Relaxed structures from a DFT study of Cl substituting for Al at the coincidence interface of Al-terminated θ-CuAl2(001) with Ti(0001)

They can include metastable forms and reference structures, such as a clean host or a free molecule. Learned potentials proposed many of the starting structures, and made any amorphous part.

A slab (Al59ClCu30Ti60, net moment 9.3 μB), relaxed in r2SCAN with the first 33 atoms held:
150
Lattice="6.0007 6.0007 0 -12.0015 6.0007 0 0 0 32.61" pbc="T T F"
Ti -7.492 8.605 13.248
Ti 0.922 6.165 13.272
Ti -0.301 1.353 13.446
Ti -3.84 4.972 13.382
Ti 3.599 5.186 13.503
Ti -0.138 8.637 13.491
Ti -2.746 9.723 13.536
Ti -0.957 4.064 13.693
Ti -9.323 6.45 13.74
Ti -4.796 7.582 13.754
Ti 1.766 3.114 14.02
Ti -6.548 5.341 14.112
Ti -2.065 6.854 14.126
Ti -3.009 1.9 14.181
Ti -5.499 10.45 14.173
Cu -2.578 4.207 15.581
Cu 0.561 7.338 15.555
Cu -8.02 9.751 15.587
Al -4.906 3.702 15.719
Cu -11.01 6.674 15.705
Al -6.831 7.6 15.739
Al 1.985 5.353 15.826
Al -0.518 2.738 15.978
Al -9.131 5.097 15.972
Al 4.624 6.164 15.962
Al -4.099 6.186 16.127
Cu -3.94 8.69 16.074
Al -1.425 8.85 16.081
Al -0.828 5.589 16.41
Cu -6.556 5.29 16.787
Al -9.556 8.259 16.788
Al -5.887 10.033 16.922
Al -3.26 1.994 16.977
Cl 2.889 5.054 5.045
Ti -2.068 5.543 6.503
Ti 5.182 5.738 6.466
Ti -7.012 4.27 6.616
Ti 0.645 4.651 6.612
Ti 2.482 6.861 6.654
Ti -7.917 7.084 6.745
Ti -2.973 8.317 6.737
Ti -5.927 8.903 6.742
Ti 1.204 1.554 6.785
Ti -3.983 3.659 6.808
Ti -9.72 4.912 7.038
Ti -1.335 2.497 7.078
Ti 3.5 3.693 7.067
Ti -0.144 7.363 7.137
Ti -4.856 6.207 7.181
Ti -5.76 3.33 8.905
Ti 1.5 3.314 8.871
Ti -1.033 4.464 8.877
Ti 3.78 5.696 8.871
Ti -6.828 5.818 8.948
Ti -5.706 10.646 8.865
Ti -3.277 2.21 9.035
Ti -9.395 6.828 9.012
Ti -2.101 6.994 8.973
Ti -4.562 8.132 9.012
Ti 1.143 5.989 9.157
Ti -2.431 9.69 9.203
Ti -0.092 1.247 9.308
Ti -7.232 8.445 9.282
Ti -3.648 4.87 9.383
Ti 3.272 3.901 11.02
Ti -0.261 7.498 10.957
Ti -1.51 2.712 11.23
Ti -9.904 5.055 11.218
Ti -5.086 6.344 11.212
Ti -6.705 4.172 11.446
Ti 2.913 6.587 11.39
Ti 0.677 4.211 11.452
Ti -1.803 5.385 11.471
Ti -7.735 6.628 11.48
Ti -10.257 7.718 11.509
Ti -5.451 8.996 11.5
Ti -6.564 11.436 11.485
Ti -4.181 3.035 11.567
Ti -2.918 7.886 11.591
Cu 3.397 4.488 17.819
Cu -5.541 7.428 17.822
Cu 0.265 1.408 17.889
Cu -2.712 4.45 17.911
Cu 0.322 7.384 17.907
Cu -2.447 10.137 17.983
Al -9.608 6.311 18.883
Al -7.689 8.323 18.962
Al -1.662 2.404 19.147
Al -4.699 3.415 19.117
Al 1.291 3.476 19.066
Al -3.665 6.411 19.111
Al 2.376 6.403 19.15
Al -4.549 9.357 19.112
Al -6.601 5.394 19.232
Al -0.646 5.376 19.17
Al -1.69 8.228 19.237
Al -6.547 11.336 19.172
Cu 3.374 4.377 20.235
Cu 0.385 1.391 20.257
Cu -8.643 4.408 20.327
Cu -2.67 4.396 20.311
Cu -5.669 7.438 20.278
Cu 0.373 7.394 20.323
Al -3.602 2.353 21.513
Al -6.603 3.445 21.538
Al -0.606 3.456 21.507
Al 1.3 5.344 21.507
Al -10.679 5.366 21.483
Al -4.716 5.372 21.5
Al -1.696 6.445 21.523
Al 4.311 6.446 21.463
Al -7.725 6.477 21.517
Al -3.603 8.345 21.523
Al -9.615 8.37 21.458
Al -6.619 9.44 21.464
Cu 0.343 1.396 22.666
Cu -8.664 4.402 22.718
Cu -2.668 4.41 22.704
Cu 3.347 4.41 22.661
Cu -5.662 7.41 22.692
Cu 0.349 7.401 22.727
Al 1.309 3.44 23.83
Al -4.737 9.46 23.825
Al -6.611 11.333 23.8
Al -1.692 2.35 23.854
Al -4.705 3.454 23.894
Al -6.614 5.372 23.867
Al -0.605 5.356 23.887
Al -9.616 6.459 23.887
Al -3.596 6.475 23.864
Al 2.402 6.462 23.861
Al -7.669 8.409 23.931
Al -1.699 8.374 23.901
Cu 0.372 1.382 25.133
Cu 3.353 4.425 25.108
Cu -5.65 7.427 25.126
Cu -8.689 4.441 25.183
Cu -2.656 4.426 25.167
Cu 0.369 7.406 25.201
Al -4.99 11.097 26.028
Al -3.489 2.291 26.089
Al -0.576 3.444 26.115
Al -6.587 3.524 26.135
Al 1.29 5.27 26.107
Al -4.753 5.384 26.123
Al 4.329 6.43 26.128
Al -7.737 6.536 26.108
Al -1.762 6.537 26.112
Al -9.582 8.367 26.117
Al -3.623 8.362 26.14

A slab (Al60Cu30Ti60, net moment 6 μB), relaxed in r2SCAN with the first 33 atoms held:
150
Lattice="6.0007 6.0007 0 -12.0015 6.0007 0 0 0 32.61" pbc="T T F"
Ti -7.492 8.605 13.248
Ti 0.922 6.165 13.272
Ti -0.301 1.353 13.446
Ti -3.84 4.972 13.382
Ti 3.599 5.186 13.503
Ti -0.138 8.637 13.491
Ti -2.746 9.723 13.536
Ti -0.957 4.064 13.693
Ti -9.323 6.45 13.74
Ti -4.796 7.582 13.754
Ti 1.766 3.114 14.02
Ti -6.548 5.341 14.112
Ti -2.065 6.854 14.126
Ti -3.009 1.9 14.181
Ti -5.499 10.45 14.173
Cu -2.578 4.207 15.581
Cu 0.561 7.338 15.555
Cu -8.02 9.751 15.587
Al -4.906 3.702 15.719
Cu -11.01 6.674 15.705
Al -6.831 7.6 15.739
Al 1.985 5.353 15.826
Al -0.518 2.738 15.978
Al -9.131 5.097 15.972
Al 4.624 6.164 15.962
Al -4.099 6.186 16.127
Cu -3.94 8.69 16.074
Al -1.425 8.85 16.081
Al -0.828 5.589 16.41
Cu -6.556 5.29 16.787
Al -9.556 8.259 16.788
Al -5.887 10.033 16.922
Al -3.26 1.994 16.977
Ti -2.167 5.551 6.518
Ti -7.046 4.201 6.627
Ti 2.479 6.778 6.65
Ti 1.3 1.806 6.698
Ti 0.703 4.706 6.694
Ti 5.416 5.879 6.687
Ti -7.879 7.083 6.694
Ti -3.022 8.295 6.705
Ti -5.912 8.982 6.736
Ti -4.009 3.591 6.784
Ti -1.342 2.508 7.029
Ti -9.731 4.926 7.02
Ti 3.45 3.722 7.106
Ti -0.165 7.317 7.098
Ti -4.904 6.173 7.159
Ti -5.768 3.296 8.898
Ti -1.036 4.464 8.868
Ti 3.781 5.667 8.858
Ti -6.86 5.789 8.938
Ti -9.436 6.825 8.948
Ti -3.252 2.198 9.017
Ti 1.506 3.343 8.952
Ti -2.108 6.988 8.964
Ti -4.591 8.089 8.996
Ti -5.668 10.605 8.953
Ti 1.138 6.022 9.181
Ti -7.259 8.429 9.249
Ti -2.461 9.673 9.19
Ti -0.118 1.262 9.261
Ti -3.662 4.856 9.347
Ti 3.293 3.898 11.04
Ti -0.285 7.495 10.98
Ti -1.503 2.713 11.239
Ti -9.889 5.05 11.234
Ti -5.099 6.322 11.206
Ti -6.72 4.165 11.437
Ti 2.918 6.587 11.379
Ti -4.186 3.033 11.549
Ti 0.679 4.222 11.468
Ti -1.821 5.379 11.461
Ti -7.742 6.629 11.468
Ti -10.272 7.713 11.485
Ti -5.466 8.985 11.485
Ti -6.55 11.446 11.508
Ti -2.937 7.877 11.586
Cu 3.398 4.488 17.821
Cu -5.544 7.426 17.825
Cu 0.266 1.408 17.89
Cu -2.718 4.457 17.905
Cu 0.332 7.377 17.902
Cu -2.448 10.141 17.983
Al -9.605 6.313 18.861
Al -7.692 8.318 18.951
Al -1.661 2.411 19.134
Al -4.708 3.425 19.104
Al 1.291 3.477 19.062
Al -3.662 6.42 19.106
Al 2.391 6.409 19.147
Al -4.552 9.36 19.105
Al -6.599 5.393 19.228
Al -0.646 5.374 19.163
Al -1.684 8.232 19.221
Al -6.548 11.336 19.164
Cu 3.377 4.376 20.235
Cu 0.383 1.39 20.255
Cu -8.647 4.41 20.324
Cu -2.674 4.4 20.296
Cu -5.668 7.443 20.279
Cu 0.376 7.394 20.309
Al -9.617 8.376 21.445
Al -3.599 2.358 21.491
Al -6.6 3.446 21.512
Al -0.607 3.461 21.479
Al 1.303 5.346 21.486
Al -10.675 5.37 21.465
Al -4.715 5.377 21.483
Al -1.693 6.448 21.504
Al 4.311 6.446 21.463
Al -7.715 6.473 21.502
Al -3.605 8.348 21.523
Al -6.613 9.448 21.464
Cu 0.347 1.405 22.656
Cu -8.652 4.406 22.707
Cu -2.664 4.416 22.687
Cu 3.351 4.414 22.662
Cu -5.66 7.418 22.696
Cu 0.355 7.404 22.711
Al -1.711 2.352 23.831
Al 1.306 3.452 23.832
Al -9.603 6.468 23.847
Al -6.599 11.355 23.832
Al -4.713 3.466 23.863
Al -6.604 5.371 23.869
Al -0.597 5.351 23.86
Al -3.601 6.475 23.858
Al 2.403 6.452 23.856
Al -7.712 8.371 23.855
Al -1.697 8.359 23.883
Al -4.708 9.469 23.869
Cu 0.346 1.407 25.11
Cu -2.657 4.41 25.132
Cu 3.346 4.41 25.135
Cu -8.655 4.41 25.164
Cu -5.663 7.426 25.158
Cu 0.355 7.406 25.169
Al -3.546 2.317 26.078
Al -6.551 3.513 26.101
Al -0.588 3.468 26.079
Al 1.253 5.294 26.08
Al -4.724 5.354 26.1
Al -7.757 6.511 26.093
Al -1.732 6.476 26.105
Al 4.285 6.481 26.08
Al -9.6 8.345 26.1
Al -3.567 8.315 26.1
Al -6.572 9.523 26.09
Al -4.731 11.35 26.095
